Simulation summary

Compound & Space group & Theory & Mean density of states in a window of roughly ±0.4 eV centred on E$_F$ [states/eV per atom] \\
\hline
Cu$_{10}$PtAg & I4/mmm, No. 139 & HISS & 0.195 \\